{"formula": "interface of Ge1−xSnx (x = 0.125) with Si1−xGex (x = 0.96875), coherently strained to (001)-oriented Si0.46875Ge0.53125", "xc": "HSE06+SOC", "conduction band offset Ec(Si0.03125Ge0.96875) − Ec(Ge0.875Sn0.125) [eV]": 0.125, "valence band offset Ev(Ge0.875Sn0.125) − Ev(Si0.03125Ge0.96875) [eV]": 0.290, "calculated energy gap of Si0.03125Ge0.96875 [eV]": 0.721}
{"formula": "Mg2Si(110)/CuInS2(110) junction", "xc": "r2SCAN+rVV10 with HSE06 band edges", "valence band offset Ev(Mg2Si) − Ev(CuInS2) [eV]": 0.852, "conduction band offset Ec(Mg2Si) − Ec(CuInS2) [eV]": 0.202}
{"formula": "monolayer PtS2 on Ti(0001)", "xc": "r2SCAN+rVV10 with HSE06 band edges", "remark": "the sheet didn't stay whole; this method failed a lab check: a barrier's change between two contacts, against spectra", "Schottky barrier to the conduction band [eV]": 2.10, "Schottky barrier to the valence band [eV]": 0.551}
{"formula": "BaTiF6(11-20)/GeSb2Te4(0001) junction", "xc": "r2SCAN+rVV10 with HSE06 band edges", "valence band offset Ev(BaTiF6) − Ev(GeSb2Te4) [eV]": -5.92, "conduction band offset Ec(BaTiF6) − Ec(GeSb2Te4) [eV]": 0.486}
{"formula": "hexagonal BN(0001) on a Si(111) substrate", "xc": "r2SCAN+rVV10", "minimum interfacial distance [Å]": 3.01}
{"formula": "Ga gate electrode on amorphous HfSiO4", "xc": "r2SCAN with HSE06 band edges", "remark": "a learned potential made the glass; doubtful", "Schottky barrier to the valence band [eV]": 4.53}
{"formula": "La2SiO5(010)/P(010) junction", "xc": "r2SCAN+rVV10 with HSE06 band edges", "valence band offset Ev(La2SiO5) − Ev(P) [eV]": -2.78, "conduction band offset Ec(La2SiO5) − Ec(P) [eV]": 3.07}
{"formula": "GaO2H(100) on a K2HgO2(101) substrate", "xc": "r2SCAN+rVV10", "work of separation (WoS) [J m⁻²]": 0.673, "minimum interfacial distance [Å]": 1.02, "potential step due to the interface dipole [eV]": 3.06}
{"formula": "Nb2B3(010)/Ba2NF(0001)", "xc": "r2SCAN+rVV10 with HSE06 band edges", "remark": "this method failed a lab check: a barrier's change between two metals on one substrate", "Schottky barrier to the conduction band [eV]": 0.818, "Schottky barrier to the valence band [eV]": 1.02}
{"formula": "CsICl2(11-20) on a Si(100) substrate, fit 3", "xc": "r2SCAN+rVV10", "work of separation (WoS) [J m⁻²]": 1.26, "minimum interfacial distance [Å]": 2.08, "potential step due to the interface dipole [eV]": 0.523}
{"formula": "interface of InP with Hg0.25Cd0.75S0.8125Te0.1875, coherently strained to (110)-oriented InP", "xc": "HSE06+SOC", "valence band offset Ev(InP) − Ev(Hg0.25Cd0.75S0.8125Te0.1875) [eV]": 0.184, "calculated energy gap of InP [eV]": 1.38, "calculated energy gap of Hg0.25Cd0.75S0.8125Te0.1875 [eV]": 1.19}
{"formula": "vertical PbI2/SnS2 heterostructure of monolayers", "xc": "HSE06 with r2SCAN's spin-orbit shift", "calculated energy gap of SnS2 [eV]": 2.46, "calculated energy gap of PbI2 [eV]": 2.54}
{"formula": "Cr2AlC(0001) on an AgInO2(11-20) substrate, fit 2", "xc": "r2SCAN+rVV10", "minimum interfacial distance [Å]": 1.95, "potential step due to the interface dipole [eV]": 0.550}
{"formula": "gamma-Y2Si2O7", "case": "partner: Ag(001), face: (0 1 0)", "xc": "r2SCAN+rVV10", "work of adhesion to Ag(001) (r2SCAN+rVV10) [J m⁻²]": 0.71, "wetting ratio Wad/2γ with Ag(001) (r²SCAN+rVV10)": 0.28, "γ_int with Ag(001) (r²SCAN+rVV10) [J m⁻²]": 1.91}
{"formula": "SrTiO3(110)/Sr2Ta2O7(010) junction", "xc": "r2SCAN+rVV10 with HSE06 band edges", "valence band offset Ev(SrTiO3) − Ev(Sr2Ta2O7) [eV]": 0.813, "conduction band offset Ec(SrTiO3) − Ec(Sr2Ta2O7) [eV]": -0.209}
{"formula": "tetragonal YSi2(001) on a TaAs2(20-1) substrate, fit 2", "xc": "r2SCAN+rVV10", "work of separation (WoS) [J m⁻²]": 1.65, "minimum interfacial distance [Å]": 2.33, "Φ(YSi2) − Φ(TaAs2) [eV]": -0.541}
{"formula": "vertical MoSi2N4/MoxW1−xTe2 (x = 0.75) heterostructure of monolayers", "xc": "r2SCAN+rVV10 with HSE06 band edges", "conduction band offset Ec(MoSi2N4) − Ec(Mo0.75W0.25Te2) [eV]": 0.0284}
{"formula": "Y on Si(111)", "xc": "r2SCAN", "interface energy per unit area [J m⁻²]": -2.07}
{"formula": "I4/mcm TlInTe2(100) on P63mc CdSe(10-10)", "xc": "r2SCAN+rVV10", "work of separation (WoS) [J m⁻²]": 0.258, "minimum interfacial distance [Å]": 3.03, "potential step due to the interface dipole [eV]": -0.327}
{"formula": "Al(100) on a Hf3Ge(100) substrate", "xc": "r2SCAN+rVV10", "work of separation (WoS) [J m⁻²]": 3.41, "minimum interfacial distance [Å]": 2.70, "Φ(Al) − Φ(Hf3Ge) [eV]": 0.645}
{"formula": "Fm-3m Co2FeAl(110) on F-43m GaN(110)", "xc": "r2SCAN+rVV10", "minimum interfacial distance [Å]": 1.95, "potential step due to the interface dipole [eV]": 0.264}
{"formula": "PbF2(111) on a rhombohedral Al2O3(0001) substrate", "xc": "r2SCAN+rVV10", "work of separation (WoS) [J m⁻²]": 1.46, "minimum interfacial distance [Å]": 1.79, "potential step due to the interface dipole [eV]": -0.204}
{"formula": "ZnTe(110)/ZnIn2Te4(100) junction", "xc": "r2SCAN+rVV10 with HSE06 band edges", "valence band offset Ev(ZnTe) − Ev(ZnIn2Te4) [eV]": 0.655, "conduction band offset Ec(ZnTe) − Ec(ZnIn2Te4) [eV]": 1.24}
{"formula": "SrTiO3(100)/FeS2(100) junction", "xc": "r2SCAN+rVV10 with HSE06 band edges", "valence band offset Ev(SrTiO3) − Ev(FeS2) [eV]": -0.0596, "conduction band offset Ec(SrTiO3) − Ec(FeS2) [eV]": 1.04}
{"formula": "P63/mmc Zr(10-10) on P63/mmc NiAs(10-11)", "xc": "r2SCAN+rVV10", "work of separation (WoS) [J m⁻²]": 4.11, "minimum interfacial distance [Å]": 2.43, "Φ(Zr) − Φ(NiAs) [eV]": -0.950}
{"formula": "Sb2S3(100)/NaCl(100) junction", "xc": "r2SCAN+rVV10 with HSE06 band edges", "valence band offset Ev(Sb2S3) − Ev(NaCl) [eV]": 1.88, "conduction band offset Ec(Sb2S3) − Ec(NaCl) [eV]": -3.02}
{"formula": "cubic GaN(100) on a ScAlN2(010) [wurtzite (10-10)] substrate", "xc": "r2SCAN+rVV10", "work of separation (WoS) [J m⁻²]": 3.05, "minimum interfacial distance [Å]": 1.78, "potential step due to the interface dipole [eV]": 2.01}
{"formula": "RbHoSe2(0001) on a SrF2(111) substrate", "xc": "r2SCAN+rVV10", "work of separation (WoS) [J m⁻²]": 0.214, "minimum interfacial distance [Å]": 3.06, "potential step due to the interface dipole [eV]": -0.480}
{"formula": "Im-3m W(110) on P42/mnm SnO2(110)", "xc": "r2SCAN+rVV10 with HSE06 band edges", "remark": "this method failed a lab check: a barrier's change between two metals on one substrate", "Schottky barrier to the conduction band [eV]": -0.295, "Schottky barrier to the valence band [eV]": 3.15}
{"formula": "Cu(100)/CsHgF3(100)", "xc": "r2SCAN+rVV10 with HSE06 band edges", "remark": "this method failed a lab check: a barrier's change between two metals on one substrate", "Schottky barrier to the conduction band [eV]": -0.0521, "Schottky barrier to the valence band [eV]": 2.38}
{"formula": "interface of InxGa1−xAs (x = 0.875) with In0.8125Al0.1875As0.3125P0.6875, coherently strained to (001)-oriented InP", "xc": "HSE06+SOC", "conduction band offset Ec(In0.8125Al0.1875As0.3125P0.6875) − Ec(In0.875Ga0.125As) [eV]": 0.559, "valence band offset Ev(In0.875Ga0.125As) − Ev(In0.8125Al0.1875As0.3125P0.6875) [eV]": 0.484, "calculated energy gap of In0.875Ga0.125As [eV]": 0.369, "calculated energy gap of In0.8125Al0.1875As0.3125P0.6875 [eV]": 1.41}
{"formula": "La in Al at 600 K", "xc": "r2SCAN", "free energy of grain boundary segregation [eV]": -1.76, "E_seg at the most stable site [eV]": -2.38, "change in crystal volume due to one solute atom [Å^3]": 27.0}